Computed values

Q: What does r2SCAN give for an O atom (bonded to 3 In and 1 Zn at 2.01 to 2.33 Å) in amorphous In-Ga-Zn-O (In:Ga:Zn = 4:2:3) (defect-free, quenched sample 1) (remark: such values missed their lab check; a learned potential made the glass)?
A: The ¹⁷O quadrupole coupling C_Q (eQV_zz/h) is 2.57 MHz and the asymmetry parameter η of the electric field gradient tensor is 0.82.

Q: What does PBEsol give for SrSn in Cmcm (r2SCAN structure, axes c < a < b)?
A: The ρ₀λ product along a (constant mean free path approximation) is 36.5 ×10⁻¹⁶ Ω m², the ρ₀λ product along b (constant mean free path approximation) is 60.9 ×10⁻¹⁶ Ω m², the ρλ along the c axis at constant λ is 22.7 ×10⁻¹⁶ Ω m² and the ρ·λ (constant-MFP model, with ρ taken as 3/Tr σ) is 34.1 ×10⁻¹⁶ Ω m².

Task: estimate the harmonic transition-state theory on r2SCAN+rVV10//rev-vdW-DF2 result for CCHCHCHC(a) → CCHCHCC(a) + H(a) on the Ir(211) facet (remark: the same calculation in rev-vdW-DF2 missed its lab check on barriers).
Answer: 200 °C forward rate constant, log10(k/s⁻¹) 6.8, 300 °C forward rate constant, log10(k/s⁻¹) 7.9, 400 °C forward rate constant, log10(k/s⁻¹) 8.7 and log10(k_rev/s⁻¹) at 300 °C, per site at unit coverages 5.2

Q: What does HSE06 give for Na adatom defect on a suspended 1T-SnS₂ monolayer (remark: a carrier spreads over the cell; such sites, shapes and spins missed their lab check)?
A: The total spin moment, charge state 0 is 1 μ_B, the d(Na–S) to the nearest neighbour at q = 0 is 2.80 Å, the perpendicular height of the Na atom above the sheet's outermost atomic plane for q = 0 is 1.87 Å and the Bader charge of Na for the defect in charge state 0 is 0.90 e.

Task: estimate the transition-state theory on rev-vdW-DF2//r2SCAN+rVV10 result for the reaction HfCp(NMe2)3 → C11H22HfN3* + H* (by C-H scission; HfCp(NMe2)3 = (cyclopentadienyl)tris(dimethylamido)hafnium) at a full inhibitor layer of 1,3-dimethylimidazol-2-ylidene (bound by IMe → C5H7N2* + ½ H2; 3.4 per nm²) on bare Cu(111) slab (1.48 nm² cell, gas at 10 Pa) (remark: not checked against measurements; the inhibitors move aside, over an unknown barrier; with estimated vibrations).
Answer: Arrhenius activation energy of the reaction from the adsorbed state at 250 °C 1.82 eV, log10(k/s⁻¹) from the adsorbed state at 250 °C -4.8 and log10 of the reactive sticking probability at 250 °C -18.2

Q: What does ωB97M-V//r2SCAN+rVV10 give for (1-ethyl-1,4-cyclohexadiene)(ethylbenzene)ruthenium adsorbed on AlN(0001) with 0.75 ML NH₂ + 0.25 ML NH₃ on the surface Al atoms (1.00 nm² cell) (remark: not checked against measurements; crowded by its periodic images; the polar slab has an unscreened field)?
A: The molecular adsorption energy (negative if bound) is -1.04 eV.

Task: estimate the HSE06 result for P on Si's site next to interstitial O in 4H-SiC in P63mc (4H polytype, charge 0, spin 1/2, on the hexagonal site of Si, about Cs symmetry, nucleus: O with 1 C at 1.41 Å and 1 P at 1.59 Å, part of the defect, 1.59 Å from the atom with the most spin) (remark: this charge is never the stable one).
Answer: ¹⁷O hyperfine coupling (Axx + Ayy + Azz)/3 -67.4 MHz, anisotropic part b of the ¹⁷O hyperfine interaction (A∥ = a_iso + 2b) -1.49 MHz, e²qQ/h for ¹⁷O -9.73 MHz, ηQ 0.43, Voronoi spin population of the atom 0.017 electrons and s-orbital spin population in the atom's PAW sphere 0.007 electrons

Task: estimate the ωB97M-V//r2SCAN+rVV10 result for the reaction O-H* + O-Si(nPr)Cl2* → (O)2Si(nPr)Cl* + HCl (later ligand exchange; following O-H* + Si(nPr)Cl3 → O-Si(nPr)Cl2* + HCl; the grafted Si is bonded to one O of the surface) on amorphous SiO₂ with 4.1 OH/nm² (1.45 nm² cell) (remark: r2SCAN+rVV10 missed its lab check on barriers; a higher saddle may lie on the way; one patch of a glass that a learned potential made).
Answer: Ea 1.48 eV and reverse reaction barrier relative to the adsorbed product state 1.20 eV

Q: What does scalar-relativistic r2SCAN give for a single gas-phase pair of neutral Na and Nb atoms (lowest electronic state found, spin-unrestricted)?
A: The ⟨S^2⟩ at 1.8 Å separation is 6.27, the ⟨S^2⟩ at 2 Å separation is 12, the ⟨S^2⟩ at 2.2 Å separation is 12, the ⟨S^2⟩ at 2.4 Å separation is 12 and the ⟨S^2⟩ at 2.6 Å separation is 6.25.

Task: estimate the r2SCAN+rVV10 result for ZrO₂:Ti (25 cat%) in the monoclinic P21/c phase (stress-free, one quasi-random Zr24Ti8O64 cell).
Answer: mean static relative permittivity at constant strain 24.5, minimum principal static dielectric constant (clamped, constant strain) 18.0, ε2^S (static, ε1^S ≤ ε2^S ≤ ε3^S, principal values) 25.1 and largest eigenvalue of the static dielectric tensor at fixed strain 30.3

Q: What does r2SCAN+rVV10 give for the reaction Ga* + 3 F* + 2 Hhfac(g) → Ga vacancy + GaF(hfac)2(g) + 2 HF(g) at a top Ga atom (originally bonded to 5 F) on five-coordinate site of GaF₃(01-12) (2.01 nm² cell) (remark: this method missed its lab check on which materials etch)?
A: The overall energy of reaction per atom etched is 3.68 eV.

Task: estimate the r2SCAN+rVV10 result for the reaction O-H* + RuO4 → O* and (RuO4·H)* on native copper oxide modeled as Cu₂O(100) with 5.6 bridging OH nm⁻² (1.43 nm² cell) (remark: this method missed its lab check on barriers; an electron probably moves on adsorption).
Answer: ΔE‡ (from the adsorbed state) 0.61 eV